Computed values

Formula  Space group  Functional  Formation energy of a 5 nm nanoparticle from MLIP-relaxed slabs (no DFT relaxation) [eV atom⁻¹]
Al2 Ba1 S4  Cccm  r2SCAN, with faces that a learned potential relaxed and DFT didn't  -1.623